an Sn atom occupying an Ru site in amorphous Ru₃₇Ta₃₇N₂₆ (mean across local environments, one per site) was studied in RPBE on r2SCAN geometries (remark: not checked against measurements; a learned potential made the glass; only 1 site gave a value; sites were chosen for an easy hop of the host's atom), where its binding energy to a neighboring Ru vacancy (positive = attractive) equals -0.26 eV.

an Cu atom occupying an Ru site in amorphous Ru₅₀Ta₅₀ (mean across local environments, one per site) was studied in PBEsol on r2SCAN geometries (remark: not checked against measurements; a learned potential made the glass; only 2 sites gave a value; sites were chosen for an easy hop of the host's atom), where its binding energy to a neighboring Ru vacancy (positive = attractive) equals -0.13 eV and its vacancy exchange barrier with a neighboring Ru vacancy equals 0.63 eV.

Cu on Ru's site in amorphous Ru72B28 (mean over sites) was studied in RPBE on r2SCAN geometries (remark: not checked against measurements; a learned potential made the glass; some hops differ from the host atom's; sites were chosen for an easy hop of the host's atom), where its binding energy to a neighboring Ru vacancy (positive = attractive) equals 0.06 eV.

Al on Ru's site in amorphous Ru50Ti50 (mean over sites) was studied in RPBE on r2SCAN geometries (remark: not checked against measurements; a learned potential made the glass; sites were chosen for an easy hop of the host's atom), where its binding energy to a neighboring Ru vacancy (positive = attractive) equals -0.19 eV and its vacancy exchange barrier with a neighboring Ru vacancy equals 0.38 eV.

Ir on Ru's site in amorphous Ru37Ta37N26 (mean over sites) was studied in r2SCAN meta-GGA (remark: not checked against measurements; a learned potential made the glass; only 1 site gave a value; sites were chosen for an easy hop of the host's atom), where its binding energy to a neighboring Ru vacancy (positive = attractive) equals 0.05 eV and its E_a(vacancy hop) − E_a(Ru self-hop), from barrier difference minus vacancy binding equals 0.03 eV.

Within r2SCAN meta-GGA, an Ta atom occupying an Ru site in amorphous Ru₃₇Ta₃₇N₂₆ (mean across local environments, one per site) (remark: not checked against measurements; a learned potential made the glass; some hops differ from the host atom's; only 2 sites gave a value; sites were chosen for an easy hop of the host's atom) is found to have a binding energy to a neighboring Ru vacancy (positive = attractive) of 0.25 eV.

Within r2SCAN meta-GGA, an Rh atom occupying an Ru site in amorphous Ru₈₀P₂₀ (mean across local environments, one per site) (remark: not checked against measurements; a learned potential made the glass; sites were chosen for an easy hop of the host's atom) is found to have a binding energy to a neighboring Ru vacancy (positive = attractive) of 0.10 eV and a vacancy exchange barrier with a neighboring Ru vacancy of 0.90 eV.

Within RPBE on r2SCAN geometries, Al on Ru's site in amorphous Ru80P20 (mean over sites) (remark: not checked against measurements; a learned potential made the glass; sites were chosen for an easy hop of the host's atom) is found to have a binding energy to a neighboring Ru vacancy (positive = attractive) of 0.15 eV and a vacancy exchange barrier with a neighboring Ru vacancy of 0.43 eV.

an Au atom occupying an Ru site in amorphous Ru₃₇Ta₃₇N₂₆ (mean across local environments, one per site) was studied in RPBE on r2SCAN geometries (remark: not checked against measurements; a learned potential made the glass; only 2 sites gave a value; sites were chosen for an easy hop of the host's atom), where its binding energy to a neighboring Ru vacancy (positive = attractive) equals -0.01 eV.

Within PBEsol on r2SCAN geometries, an Y atom occupying an Ru site in amorphous Ru₅₀Ta₅₀ (mean across local environments, one per site) (remark: not checked against measurements; a learned potential made the glass; only 2 sites gave a value; sites were chosen for an easy hop of the host's atom) is found to have a binding energy to a neighboring Ru vacancy (positive = attractive) of 1.05 eV.

an Mo atom occupying an Ru site in amorphous Ru₈₀P₂₀ (mean across local environments, one per site) was studied in r2SCAN meta-GGA (remark: not checked against measurements; a learned potential made the glass; sites were chosen for an easy hop of the host's atom), where its binding energy to a neighboring Ru vacancy (positive = attractive) equals 0.08 eV and its vacancy exchange barrier with a neighboring Ru vacancy equals 0.68 eV.

Within RPBE on r2SCAN geometries, an W atom occupying an Ru site in amorphous Ru₅₀Zr₅₀ (mean across local environments, one per site) (remark: not checked against measurements; a learned potential made the glass; some hops differ from the host atom's; sites were chosen for an easy hop of the host's atom) is found to have a binding energy to a neighboring Ru vacancy (positive = attractive) of -0.38 eV.

an Pd atom occupying an Ru site in amorphous Ru₅₀Ta₅₀ (mean across local environments, one per site) was studied in PBEsol on r2SCAN geometries (remark: not checked against measurements; a learned potential made the glass; only 2 sites gave a value; sites were chosen for an easy hop of the host's atom), where its binding energy to a neighboring Ru vacancy (positive = attractive) equals 0.17 eV and its vacancy exchange barrier with a neighboring Ru vacancy equals 0.61 eV.

an Sn atom occupying an Ru site in amorphous Ru₅₀Ta₅₀ (mean across local environments, one per site) was studied in RPBE on r2SCAN geometries (remark: not checked against measurements; a learned potential made the glass; only 1 site gave a value; sites were chosen for an easy hop of the host's atom), where its binding energy to a neighboring Ru vacancy (positive = attractive) equals 0.34 eV and its vacancy exchange barrier with a neighboring Ru vacancy equals 0.66 eV.

an Rh atom occupying an Ru site in amorphous Ru₅₀Ta₅₀ (mean across local environments, one per site) was studied in r2SCAN meta-GGA (remark: not checked against measurements; a learned potential made the glass; only 2 sites gave a value; sites were chosen for an easy hop of the host's atom), where its binding energy to a neighboring Ru vacancy (positive = attractive) equals 0.07 eV and its vacancy exchange barrier with a neighboring Ru vacancy equals 0.69 eV.

Within PBEsol on r2SCAN geometries, an B atom occupying an Ru site in amorphous Ru₅₀Ta₅₀ (mean across local environments, one per site) (remark: not checked against measurements; a learned potential made the glass; some hops differ from the host atom's; only 2 sites gave a value; sites were chosen for an easy hop of the host's atom) is found to have a binding energy to a neighboring Ru vacancy (positive = attractive) of 0.28 eV.